Computed values

r2SCAN predicts that the Mg-N pair (Mg$_{Si}$–N$_{C}$) in 4H-SiC (4H polytype, charge -1, Cs symmetry, local vibrational mode: the 2nd highest of 2, in a phonon gap) (remark: its lab check passed, but had no case like this) has a change in harmonic vibrational frequency on ¹⁵N labelling of the ¹⁴N atom of the defect of -8.0 1/cm.
rev-vdW-DF2//r2SCAN+rVV10 gives the reaction O-InMe2* + O3 → O-InMe(CH2-OOOH)* (oxidant's insertion; following O-H* + InMe3 → O-InMe2* + CH4; the grafted In is bonded to one O and one OH of the surface) on hydroxylated α-cristobalite SiO$_2$(101) with 4.9 single silanols per nm² (surface supercell of 1.63 nm²) (remark: not checked against measurements; one determinant describes ozone poorly) an apparent barrier referenced to separated reactants of 0.52 eV and a reverse reaction barrier of 2.33 eV.
RPBE//rev-vdW-DF2 gives Nb(CH$_2$)(CH$_3$)* dissociation to Nb(CH$_3$)* + CH$_2$* on NbSi$_2$(10$\bar{1}$2)-Si (remark: this method puts whole depositions too far uphill) a ΔE of reaction with adsorbates at infinite separation of -0.10 eV.
B3LYP-D4/C-PCM predicts that aqueous-phase PO(OH)$_2$-OSi(OH)$_3$ (unreacted, with the bond to be attacked shown as a dash) has a P(central)–O(leaving) bond length of 1.571 angstrom.
ωB97M-V//ωB97X-D3(BJ) predicts that the gas-phase dissociation Zn(MeCp)⁺ → Zn + MeCp⁺ (remark: not checked against measurements; unsure, as CCSD(T) disagrees; a ground state's spin is unsure) has a dissociation energy at 0 K of 1.19 eV.
rev-vdW-DF2 predicts that the reaction Ru(dmbd)(CO)3* → Ru(CO)3* + dmbd* on Ru(10-15) (dmbd: 2,3-dimethylbutadiene) (remark: this method puts whole depositions too far uphill) has a ΔE of reaction with adsorbates at infinite separation of -1.68 eV.
PBEsol ΔSCF on r2SCAN+rVV10 geometries gives an N atom (in H3N2; bonded to 2 H and N, and to Mo of the surface) of the adsorbed product of the step N2H4 → NHNH2* + H* (N2H4 dissociates at a bond to H) on Mo(110)-(2×1) with 0.5 ML of O in threefold hollow sites (adsorption density 0.89 nm⁻²) (remark: the product may have lower forms) a N 1s core-level binding energy relative to E$_F$ (calibrated against one experimental peak) of 400.66 eV.
Measurements on CaIn (Pm-3m) find a = 3.856 Å (CsCl type). RPBE predicts that CaIn (Pm$\bar{3}$m, No. 221) (remark: the lattice has imaginary phonons at 295 K in one or more functionals) has a lattice parameter a of 3.928 angstrom.
r2SCAN+rVV10 predicts that a freestanding ZrO$_2$ membrane with (011) faces and 8 cation layers, derived from the monoclinic P21/c polymorph (1 H$_2$O adsorbed on each surface per 38 Å² cell) (remark: not checked against measurements) has a longitudinal surface stress along the 5.13 Å edge of the surface cell (negative if compressive) of -1.80 N/m, a surface stress component perpendicular to the 5.13 Å axis (positive in tension) of 1.62 N/m and a shear surface stress along the 5.13 Å cell edge (absolute value) of 0.11 N/m.
r2SCAN predicts that P6_3mc GaN with a substitutional Be_Ga concentration of 6.1×10²⁰ cm⁻³ (1.39% of Ga sites) (regularly spaced neutral dopants, constrained to the pristine r2SCAN cell, no SO coupling) (remark: not checked against measurements) has a valence band maximum minus Fermi energy for the pristine crystal with an equal number of holes in the rigid-band picture of 0.103 eV and a density of states at the Fermi energy for a rigid-band model of the pristine host with equal hole density of 9.5e+21 per eV per cm³.
r2SCAN predicts that an O atom (bonded to 2 In and 1 Ga; 3.28 Å from the defect) at an O vacancy holding two H (charge 0; as two H on metals; the missing O was bonded to 2 In, 1 Ga and 1 Zn; nearest metals In at 2.1 Å, Zn at 2.2 Å, Ga at 2.3 Å, In at 2.6 Å and Zn at 3.0 Å) in InGaZnO$_4$ in the amorphous phase (remark: not checked against measurements; a learned potential made the glass; with the core hole its sign may differ) has an O 1s BE shift (initial state only) vs. mean O BE of the defect-free film of 0.24 eV and an O 1s binding energy shift without final-state effects, relative to the same atom in the absence of the defect of 0.12 eV.
CCSD(T)//ωB97X-D3(BJ) predicts that the gas-phase dissociative electron attachment e⁻ + butyrolactone → C4H5O2⁻ (SMILES O=C1[CH]CCO1) + H (parent molecule: γ-butyrolactone) (remark: not checked against measurements) has a thermodynamic energy threshold E$_{thr}$ at 0 K of 2.37 eV.
r2SCAN+rVV10 with PBEsol's Born charges and ε∞ predicts that the perovskite polymorph of LaAlO$_3$ (coherent (111) film at -2% biaxial strain, one C2/m domain, pseudocubic axes a, b, c from shortest to longest, 0 K, strain held constant) (remark: not checked against measurements; its symmetry isn't settled) has an average static dielectric constant of 23.3, a static ε$_r$ perpendicular to the film surface of 25.3, an a-axis static dielectric constant of 23.3, a static κ along the b axis of 23.3 and a static permittivity parallel to the c axis of 23.3.
HISS gives N replacing O near the amorphous SiO$_2$/amorphous InGaZnO$_4$ interface (structural model 2) (z = 3.5 Å into amorphous InGaZnO$_4$, with z = 0 at interface 1) (remark: one site in one model; a metastable level in HSE06; the same calculation in HSE06 missed its lab check) an E(+1/0) − E$_V$, with E$_V$ of amorphous InGaZnO$_4$ of 1.76 eV and an E(0/-1) − E$_V$, with E$_V$ of amorphous InGaZnO$_4$ of 1.59 eV.
PBE0-D3(BJ)/SMD//B3LYP-D4 with no outer waters gives the aqueous conversion of [Ge(C2H2O3)(OH)2(H2O)] (trigonal bipyramidal, singlet, ligand bound by 1 alcohol O and 1 carboxyl O) to [Ge(C2H3O3)(OH)3] (tetrahedral, singlet, ligand bound by 1 alcohol O, protonated at carboxyl O) (balanced by liquid water; ligand, in any protonation state: glycolate) (remark: not checked against measurements) a ΔG° at 25 °C of 7.7 kJ mol⁻¹.
B2GP-PLYP-D3(BJ)//ωB97X-D3(BJ) gives the gas-phase dissociative ionization e⁻ + Ti(NH2)(NMe2)2 → Ti(NMe2)2 + NH2⁺ + 2 e⁻ (remark: not checked against measurements) a thermodynamic energy threshold E$_{thr}$ at 0 K of 15.22 eV.
rev-vdW-DF2 gives a 5-layer stack of GaS in AbbA CaaC AbbA CaaC AbbA stacking (sites lettered from the bottom, anions in capitals) (remark: not checked against measurements) an avg. ESP at layer 2 atoms minus avg. ESP at layer 1 atoms (bottom-up numbering) of 22.7 mV, an avg. ESP at layer 3 atoms minus avg. ESP at layer 2 atoms (bottom-up numbering) of -16.1 mV, an avg. ESP at layer 4 atoms minus avg. ESP at layer 3 atoms (bottom-up numbering) of 16.1 mV and an avg. ESP at layer 5 atoms minus avg. ESP at layer 4 atoms (bottom-up numbering) of -22.7 mV.
r2SCAN+rVV10 gives Mo(C$_6$H$_6$)$_2$ on the hydroxylated (0001) face of alpha-phase Al$_2$O$_3$ bearing 15.3 bridging OH nm⁻² (not dissociated, surface concentration 0.73E14 cm-2) an E$_{def}$(surface) of 0.03 eV, an energy cost of distorting the adsorbate from its free geometry to its adsorbed geometry of 0.02 eV, an interaction energy of the deformed adsorbate and surface of -0.90 eV and a nonlocal dispersion component of E$_{ads}$ of -0.48 eV.
r2SCAN+rVV10 predicts that wurtzite GaN doped with 8.33% Nd on the cation sites (zero stress, one Ga$_{44}$Nd$_4$N$_{48}$ special quasirandom structure (SQS)) has an average volume per cation of 23.83 Å3, a ratio of lattice constants c/a of 1.615 and an average internal parameter u of 0.3790.
ωB97M-V//ωB97X-D3(BJ) predicts that the reaction CCl$_2$Br(g) → CClBr(g) + Cl(g) (remark: not checked against measurements) has a dissociation energy at 0 K of 2.91 eV.
ωB97M-V//ωB97X-D3(BJ) predicts that the gas-phase dissociation Hf(iPr)(OMe)3⁺ → Hf(OMe)3⁺ + iPr (remark: not checked against measurements) has a dissociation energy at 0 K of 1.63 eV.
HSE06 (partly with r2SCAN force constants) + T-matrix and Boltzmann transport predicts that La on Mg's site in MgO (Fm-3m) (charge +1, no free-carrier scattering) (remark: the same calculation in r2SCAN missed its lab check on dopants that give free carriers; the defect's scattering is probably a little low) has a concentration of defects at which the phonon thermal conductivity at room temperature falls by 10% of 1.4e+19 per cm³ and a concentration of defects at which the phonon thermal conductivity at room temperature falls by 50% of 2e+20 per cm³.
RPBE on r2SCAN geometries gives migration of the Ni interstitial in Ta$_4$N$_3$ (I4/mmm, No. 139) (ordered alloy) (remark: not checked against measurements; a lower path may be missing) an activation energy for migration within the (001) plane of 3.95 eV, an E$_m$ (3D), upper bound of 4.04 eV and a transition-state solution energy of Ni, highest saddle, vs. elemental bulk Ni of 6.29 eV.
transition-state theory on ωB97M-V//r2SCAN+rVV10 predicts that tricarbonyl(trimethylenemethane)ruthenium adsorbed on a full inhibitor layer of ethanol (bound by EtOH + OH* → C2H5O* + H2O; 5.9 per nm²), less one molecule per cell, on amorphous HfO2 with 6.7 OH per nm² (1.19 nm² cell, gas at 10 Pa) (remark: not checked against measurements; one patch of a glass that a learned potential made; with estimated vibrations) has a log10 of the equilibrium fractional coverage by the intact molecule at 250 °C, ignoring reactions of -7.2.